Q: What does HSE06 on r2SCAN geometries give for a PKA on the N sublattice of Si<sub>3</sub>N<sub>4</sub> (β-Si<sub>3</sub>N<sub>4</sub> structure, PKA off the threefold axes with 3 Si neighbors, 182-atom supercell, 0 K, recoil direction [-0.17 0.03 0.14 1], 56° from the direction to a bonded neighbor, impact parameter 1.4 Å with the Si atom 1.0 Å ahead, single trajectory, PKA energy 20.6 eV) (remark: not checked against measurements)?
A: The excess energy of the relaxed damaged cell over the undamaged cell is 9.90 eV.

Task: estimate the RPBE on r2SCAN geometries result for a PKA on the O sublattice of Al<sub>2</sub>O<sub>3</sub> (structure: corundum, PKA coordination: 4 Al, cell: 190 atoms, temperature: 0 K, recoil angle to [0001]: ~3°, angle from head-on to a bonded neighbor: 49°, impact parameter: 0.3 Å (O atom 4.3 Å ahead), recoil energy: 35.7 eV, one trajectory) (remark: not checked against measurements).
Answer: excess energy of the relaxed damaged cell over the undamaged cell 10.92 eV

Q: What does HSE06 on r2SCAN geometries give for a PKA on the Mg sublattice of MgO (Fm-3m) (39.1 eV PKA bonded to 6 O, 184-atom supercell, 0 K, recoil along [-0.03 0.87 1], 41° from the direction to a bonded neighbor, impact parameter 0.2 Å relative to the Mg atom 3.0 Å ahead, single trajectory) (remark: not checked against measurements; may depend on the cell's size, as an interstitial ended nearer an image of its vacancy)?
A: The excess energy of the relaxed damaged cell over the undamaged cell is 9.70 eV.